Calculated properties

At the ωB97X-D3(BJ) level, the gas-phase addition MoO2(acac)2 + HCl → MoO(acac)2(OH)Cl (acac: acetylacetonate) shows a Hirshfeld charge on the Mo in the product of 0.94 e.
According to r2SCAN with HSE06 band edges, Si on P's site in zinc-blende GaP in F-43m (with the pure elements as reservoirs) (remark: not checked against measurements) has a formation energy with Fermi level in mid gap of 1.45 eV and a most stable charge with Fermi level in mid gap of -1 e.